Simulation summary

Formula  Case  Theory  Remark  Energy of molecular adsorption, with negative values meaning bound [eV]
bare TiN(100)  tricarbonyl(trimethylenemethane)ruthenium adsorbed on a full inhibitor layer of p-toluidine (bound by toluidine → C7H8N* + ½ H2; 5.6 per nm²), 1.78 nm² cell  rev-vdW-DF2//r2SCAN+rVV10  not checked against measurements; its electronic state is in doubt  -0.31
bare Ru(0001) slab  bis(ethylcyclopentadienyl)ruthenium adsorbed on a full inhibitor layer of 1-octanethiol (bound by OctSH → C8H17S* + ½ H2; 5.7 per nm²), less one molecule per cell,, slab cell with a surface area of 1.57 nm²  r2SCAN+rVV10  not checked against measurements; the reference layer relaxed to a lower form  -0.54
bare Rh(111) slab  HfCl4 adsorbed on a full inhibitor layer of (dimethylamino)trimethylsilane (bound by SiMe3(NMe2) → SiC5H14N* + ½ H2; 2.0 per nm²), less one molecule per cell,, slab cell with a surface area of 0.99 nm²  rev-vdW-DF2//r2SCAN+rVV10  not checked against measurements; its electronic state is in doubt; r2SCAN+rVV10's magnetism here may be an artefact  -2.03
bare a-HfO2  tetrakis(dimethylamido)hafnium adsorbed on a full inhibitor layer of butanethiol (bound by BuSH → C4H9S* + H*; 0.8 per nm²), slab cell with a surface area of 1.19 nm²  ωB97M-V//r2SCAN+rVV10  not checked against measurements; one patch of a glass that a learned potential made  -3.61
methylated amorphous SiO2 with 2.8 × 10¹⁴ Si-CH3/cm² and 1.4 × 10¹⁴ OH/cm² (SiOCH model)  bis(1-dimethylamino-2-propoxo)nickel adsorbed, slab cell with a surface area of 1.45 nm²  rev-vdW-DF2//r2SCAN+rVV10  not checked against measurements; one patch of a glass that a learned potential made; the slab may have a lower form  -1.20
bare Co(0001) slab  tricarbonyl(cycloheptatriene)molybdenum adsorbed, slab cell with a surface area of 0.84 nm²  rev-vdW-DF2//r2SCAN+rVV10  this method missed its lab check on desorption  -2.65
β-Si3N4(0001) with 6.0 OH and 6.0 NH per nm², carrying the product of O-H* + Ru(EtCp)(NC4H4) → O-Ru(EtCp)* + pyrrole  H2 adsorbed, slab cell with a surface area of 1.50 nm²  optB88-vdW//r2SCAN+rVV10  not checked against measurements; the slab has a lower form  -0.52
rutile SnO2(110) terminated by 4.7 terminal and 4.7 bridging OH groups per nm²  MoOCl4 adsorbed, slab cell with a surface area of 1.29 nm²  HSE06-D3(BJ)//r2SCAN+rVV10  not checked against measurements; a lower, reacted state exists; includes a surface proton's move; sensitive to the slab's thickness  -1.49
θ-TaN(0001), with a full layer of NH in the places of the next N  tetrakis(dimethylamido)hafnium adsorbed, 0.89 nm² cell  r2SCAN+rVV10  not checked against measurements; a structure isn't fully relaxed  -0.97
bare Cu(111) slab  H2O adsorbed on a full inhibitor layer of benzenethiol (bound by PhSH → C6H5S* + ½ H2; 5.4 per nm²), slab cell with a surface area of 1.48 nm²  r2SCAN+rVV10  this method missed its lab check on layers' densities and losses; includes a rearrangement of the surface  -0.05
bare W(110) slab  H2O adsorbed on a full inhibitor layer of 1-hexyne (bound by BuCCH → C6H9* + ½ H2; 5.4 per nm²), slab cell with a surface area of 1.48 nm²  r2SCAN+rVV10  this method missed its lab check on layers' densities and losses  -0.45
w-CoO(0001) with a bridging OH density of 5.7 × 10¹⁴ cm⁻² (Co native oxide model)  tricarbonyl(trimethylenemethane)ruthenium adsorbed on a full inhibitor layer of butanethiol (bound by BuSH + OH* → C4H9S* + H2O; 5.7 per nm²), less one molecule per cell,, slab cell with a surface area of 1.40 nm²  r2SCAN+rVV10  not checked against measurements  -0.51
Si(100)-2×1:H, with a single H on every dimer atom  H2 adsorbed on a full inhibitor layer of butylphosphonic acid (bound by BuPO3H2 + H* → PC4H10O3* + H2; 5.1 per nm²), slab cell with a surface area of 1.18 nm²  rev-vdW-DF2//r2SCAN+rVV10  r2SCAN+rVV10 missed its lab check on layers' densities and losses  -0.06
hydroxylated wurtzite ZnO(0001), with 5.6 bridging OH per nm²  tetrakis(dimethylamido)hafnium adsorbed on a full inhibitor layer of butanethiol (bound by BuSH + OH* → C4H9S* + H2O; 5.5 per nm²), less one molecule per cell,, 1.44 nm² cell  rev-vdW-DF2//r2SCAN+rVV10  not checked against measurements; the polar slab has an unscreened field  -0.47
amorphous Ta2O5 with 4.7 OH per nm², carrying the product of O-H* + Ru(acac)3 → O-Ru(acac)2* + Hacac  H2 adsorbed, slab cell with a surface area of 1.27 nm²  HSE06-D3(BJ)//r2SCAN+rVV10  not checked against measurements; a structure isn't fully relaxed; one patch of a glass that a learned potential made; the slab has a lower form  -0.74
Cu2O(100) with 5.6 bridging OH per nm² (a model of copper's native oxide)  bis(acetylacetonato)dioxomolybdenum adsorbed, 1.43 nm² cell  optB88-vdW//r2SCAN+rVV10  not checked against measurements; crowded by its periodic images  -1.50